Computed values

the gas-phase reaction Zn(NCO)2 → Zn(NCO) + NCO was studied in ωB97M-V//PBE0-D3(BJ) (remark: not checked against measurements), where its bond dissociation enthalpy at 298 K equals 425.6 kJ/mol, its G(products) − G(reactants) at 298 K and 1 bar equals 377 kJ/mol, its G(products) − G(reactants) at 500 K and 1 bar equals 343 kJ/mol and its G(products) − G(reactants) at 700 K and 1 bar equals 308 kJ/mol.
Within r²SCAN-D4//PBE0-D3(BJ), the gas-phase reaction AsCl2(NEt2) → AsCl2 + NEt2 (remark: not checked against measurements) is found to have a bond dissociation enthalpy at 298 K of 223.6 kJ/mol.
Within CCSD(T)//PBE0-D3(BJ), the gas-phase reaction ScCl3(PMe3) → ScCl3 + PMe3 (remark: not checked against measurements) is found to have a bond dissociation enthalpy at 298 K of 155.9 kJ/mol.
Within PBE0-D3(BJ), the gas-phase reaction Zr(NH2)2(NMe2)2 → Zr(NH2)(NMe2)2 + NH2 (remark: not checked against measurements) is found to have a bond dissociation enthalpy at 298 K of 398.6 kJ/mol and a ΔS(298 K, 1 bar) for the reaction of 149 J/(mol K).
the gas-phase reaction PtMe2(tmeda) → PtMe2 + tmeda (tmeda: tetramethylethylenediamine) was studied in r²SCAN-D4//PBE0-D3(BJ) (remark: not checked against measurements), where its bond dissociation enthalpy at 298 K equals 202.2 kJ/mol.
Within CCSD(T)//PBE0-D3(BJ), the gas-phase reaction SeH(SH) → SeH + SH (remark: not checked against measurements) is found to have a bond dissociation enthalpy at 298 K of 228.1 kJ/mol.
the gas-phase reaction Ru(iPrCp)2 → Ru(iPrCp) + iPrCp was studied in r²SCAN-D4//PBE0-D3(BJ) (remark: not checked against measurements), where its bond dissociation enthalpy at 298 K equals 570.7 kJ/mol.
the gas-phase reaction TaCl4(NHMe) → TaCl4 + NHMe was studied in r²SCAN-D4//PBE0-D3(BJ) (remark: not checked against measurements), where its bond dissociation enthalpy at 298 K equals 318.1 kJ/mol.
the gas-phase reaction RhH(PF3)4 → Rh(PF3)4 + H was studied in ωB97M(2)//PBE0-D3(BJ) (remark: not checked against measurements), where its bond dissociation enthalpy at 298 K equals 325.8 kJ/mol.
the gas-phase reaction LaCp3(OH2) → LaCp3 + H2O was studied in r²SCAN-D4//PBE0-D3(BJ) (remark: not checked against measurements), where its bond dissociation enthalpy at 298 K equals 56.1 kJ/mol.
the gas-phase reaction BH3 → BH2 + H was studied in ωB97M(2)//PBE0-D3(BJ) (remark: not checked against measurements), where its bond dissociation enthalpy at 298 K equals 441.0 kJ/mol.
Within CCSD(T)//PBE0-D3(BJ), the gas-phase reaction WFCl5 → WFCl4 + Cl is found to have a bond dissociation enthalpy at 298 K of 207.5 kJ/mol.
the gas-phase reaction Si(NMe2)2(OH)2 → Si(NMe2)2(OH) + OH was studied in r²SCAN-D4//PBE0-D3(BJ) (remark: not checked against measurements), where its bond dissociation enthalpy at 298 K equals 535.0 kJ/mol.
the gas-phase reaction SnH3(NMe2) → SnH3 + NMe2 was studied in ωB97M(2)//PBE0-D3(BJ) (remark: not checked against measurements), where its bond dissociation enthalpy at 298 K equals 258.2 kJ/mol.
the gas-phase reaction TiCl3Br → TiCl3 + Br was studied in ωB97M-V//PBE0-D3(BJ) (remark: unsure, as CCSD(T) disagrees), where its bond dissociation enthalpy at 298 K equals 274.0 kJ/mol, its G(products) − G(reactants) at 298 K and 1 bar equals 233 kJ/mol, its G(products) − G(reactants) at 500 K and 1 bar equals 206 kJ/mol and its G(products) − G(reactants) at 700 K and 1 bar equals 179 kJ/mol.
Within CCSD(T)//PBE0-D3(BJ), the gas-phase reaction BMe3(NMe3) → BMe3 + NMe3 is found to have a bond dissociation enthalpy at 298 K of 80.1 kJ/mol.